First-principles data

WC (space group P-6m2), WC-type structure, under a constant hydrostatic tension of 2 GPa, in shear on (0001) along [1-100], other stresses relaxed, stress and strain counted from the hydrostatic state by PBEsol (remark: not checked against measurements) => ideal shear strength τ_max (first peak of true stress vs. strain) 36.2 GPa, engineering shear strain γ at the ideal shear strength 15.6 %
palladium monosilicide (PdSi) (space group Pnma), MnP-type, b < a < c, (101)[010] shear, all other stress components relaxed by RPBE (remark: the same calculation in r2SCAN missed its lab check) => ideal shear strength τ_max (first peak of true stress vs. strain) 8.41 GPa
cobalt monosilicide (CoSi) (space group P2_13), B20 structure, shear plane (001), shear direction [110], other stress components held at zero by PBEsol (remark: the same calculation in r2SCAN missed its lab check) => ideal shear strength τ_max (first peak of true stress vs. strain) 22.3 GPa
zirconium(III) nitride (ZrN) (space group Fm-3m), under (111)[1-10] shear, all other stress components relaxed by r2SCAN (remark: this method missed its lab check) => ideal shear strength τ_max (first peak of true stress vs. strain) 29.2 GPa, theoretical strength as a fraction of the shear modulus (τth/μ) 0.170
InP (space group F-43m), ordered alloy with Al on 1 of 8 In sites, neutral In7AlP8 cell of symmetry F-43m, in shear on (111) along [11-2], other stresses relaxed by RPBE (remark: not checked against measurements; earlier instabilities weren't tested) => ideal shear strength τ_max (first peak of true stress vs. strain) 4.56 GPa, engineering shear strain γ at the ideal shear strength 38.5 %, change in ideal shear strength relative to the pure host 3.4 %
titanium(IV) oxide (TiO2) (space group I4_1/amd), anatase-type lattice, resolved shear along [100] on the (011) plane, with the other five stress components relaxed by r2SCAN (remark: this method missed its lab check) => ideal shear strength τ_max (first peak of true stress vs. strain) 8.90 GPa, theoretical strength as a fraction of the shear modulus (τth/μ) 0.142
aluminium nitride (AlN) (space group P6_3mc), ordered alloy with B substituting for 1 of 4 Al atoms, Al3BN4 on the wurtzite lattice, uncharged Cm cell, B filling entire (0001) planes, pure shear on (10-10) toward [-12-10], all other stresses held at zero by RPBE (remark: not checked against measurements; the cell distorts with no load, and only one orientation of that was followed; B has broken a bond, so the cell is no longer wurtzite; earlier instabilities weren't tested) => ideal shear strength τ_max (first peak of true stress vs. strain) 11.0 GPa, engineering shear strain γ at the ideal shear strength 21 %, change in ideal shear strength relative to the pure host -38.9 %
platinum monosilicide (PtSi) (space group Pnma), MnP-type, b < a < c, (010)[100] shear, all other stress components relaxed by PBEsol (remark: the same calculation in r2SCAN missed its lab check; in r2SCAN the structure is unstable, or nearly so, even before it's strained; another distortion may set in much earlier; earlier instabilities weren't tested) => ideal shear strength τ_max (first peak of true stress vs. strain) 7.38 GPa
beryllium telluride (BeTe) (space group F-43m), under (111)[11-2] shear, all other stress components relaxed by HSE06 on r²SCAN geometries (remark: the same calculation in r2SCAN missed its lab check; another distortion may set in much earlier) => τ_ideal (est. at r2SCAN γ_peak) 7.21 GPa
tantalum trialuminide (TaAl3) (space group I4/mmm), tI8 D0₂₂, shear loading on (001) toward [010], all other stresses relaxed by r2SCAN (remark: this method missed its lab check; in r2SCAN an instability sets in before the peak) => ideal shear strength τ_max (first peak of true stress vs. strain) 19.8 GPa, theoretical strength as a fraction of the shear modulus (τth/μ) 0.168
silicon(IV) oxide (SiO2) (space group P4_12_12), α-cristobalite structure, shear system (011)[100], remaining stresses zero by HSE06 on r²SCAN geometries (remark: the same calculation in r2SCAN missed its lab check; in r2SCAN an instability sets in before the peak) => τ_ideal (est. at r2SCAN γ_peak) 18.1 GPa
BAs (space group F-43m), under a constant hydrostatic pressure of 8 GPa, in shear on (111) along [11-2], other stresses relaxed, stress and strain counted from the hydrostatic state by RPBE (remark: not checked against measurements; another distortion may set in much earlier) => ideal shear strength τ_max (first peak of true stress vs. strain) 18.5 GPa, engineering shear strain γ at the ideal shear strength 42 %
elemental silicon (Si) (space group Fd-3m), ordered alloy with Te substituting for 1 of 16 Si atoms, neutral Si15Te supercell, space group R3m, (111)[11-2] shear, all other stress components relaxed by HSE06 on r²SCAN geometries (remark: not checked against measurements; a rough estimate, from a coarse k-mesh; another distortion may set in much earlier; the structure may change to another form before the highest stress; the cell distorts with no load, and only one orientation of that was followed; a metastable form, as the cell has a lower one with no load; earlier instabilities weren't tested) => τ_ideal (est. at r2SCAN γ_peak) 7.84 GPa
Ti2AlC (space group P6_3/mmc), MAX phase, shear on the (10-10) plane in the [-12-10] direction, all other stress components relaxed by r2SCAN (remark: this method missed its lab check) => ideal shear strength τ_max (first peak of true stress vs. strain) 19.8 GPa, theoretical strength as a fraction of the shear modulus (τth/μ) 0.153
ruthenium monosilicide (RuSi) (space group Pm-3m), under (123)[-1-11] shear, all other stress components relaxed by r2SCAN (remark: this method missed its lab check; in r2SCAN an instability sets in before the peak) => ideal shear strength τ_max (first peak of true stress vs. strain) 19.0 GPa, theoretical strength as a fraction of the shear modulus (τth/μ) 0.148
cobalt monoaluminide (CoAl) (space group Pm-3m), shear plane (110), shear direction [001], constant isotropic confining pressure 8 GPa, all other stresses relaxed, stress and strain zeroed after pressurization by r2SCAN (remark: not checked against measurements; run without spin, though a magnetic state lies lower at the highest stress) => ideal shear strength τ_max (first peak of true stress vs. strain) 29.6 GPa, engineering shear strain γ at the ideal shear strength 28 %